compound	space group	case	theory	result
rhombohedral perovskite potassium metaniobate	-	K-site Pb, 1 in every 7 substituted	GAM	calculated width of the largest electronic gap close to EF 1.774 eV; calculated electronic gap between occupied and empty levels 0.000 eV
cubic As3 Mg4	I-43d, No. 220	-	HSE	electronic density of states near the Fermi level (within about 0.4 eV) 0.457 states/eV per atom